monoclinic zirconia, pair made of F on the O site and an O vacancy defect, charge +1, on the O site with 4 Zr at 2.15 to 2.27 Å and the O site with 3 Zr at 2.05 to 2.16 Å | r2SCAN | Bader charge of Zr (one atom 3.0 Å from the defect's centre): 2.13 e | Bader charge of O (one atom 3.0 Å from the defect's centre): -1.37 e | Bader charge of O (one atom 3.2 Å from the defect's centre): -1.30 e | Bader charge of O (one atom 3.4 Å from the defect's centre): -1.37 e | Bader charge of O (one atom 3.5 Å from the defect's centre): -1.37 e | Bader charge of Zr (one atom 3.5 Å from the defect's centre): 2.43 e